alpha-Al2O3 in R-3c, C on Al's site next to Hf on Al's site, charge +1, spin 1/2, about C3 symmetry, nucleus: Al with 6 O at 1.77 to 2.21 Å, 3.0 Å from the atom with the most spin, mean of 3 alike; DD-PBE0 on HSE06 geometries (remark: this charge is never the stable one; the sign means little, as η is near 1); ²⁷Al C$_{Q}$: -7.22 MHz
wurtzite AlN in P6$_{3}$mc, $\mathrm{Y_{Al}}$–$\mathrm{Y_{Al}}$, charge -1, spin 1/2, about Cs symmetry, nucleus: Al with 4 N at 1.82 to 1.91 Å, 3.13 Å from the atom with the most spin, mean of 2 alike; r2SCAN on HSE06 geometries; ²⁷Al C$_{Q}$: 4.61 MHz; net unpaired spin inside the atomic Voronoi polyhedron: 0.007 electrons
ordered Hf$_{0.5}$Zr$_{0.5}$O$_{2}$ in Pc, $\mathrm{Al_{Zr}}$–$\mathrm{Ta_{Hf}}$, polar orthorhombic phase, Hf and Zr in alternate (001) planes, charge -1, spin 1/2, about C1 symmetry, nucleus: Al with 5 O at 1.82 to 2.06 Å, part of the defect, 3.86 Å from the atom with the most spin; PBEsol on HSE06 geometries; ²⁷Al C$_{Q}$: 6.69 MHz; net unpaired spin inside the atomic Voronoi polyhedron: 0.000 electrons